DFT results

| Crystal | Space group | Method | Result |
|---|---|---|---|
| Mn3Fe8SiS16 | P-4m2 | DFT (r2SCAN) | energy of formation -0.62 eV per atom |
| cubic perovskite KOsO3 | - | r2SCAN+rVV10 | largest atomic moment 0.97 μB; magnetisation 0.00 T; lead of parallel spins over the best other order -180 meV per magnetic atom |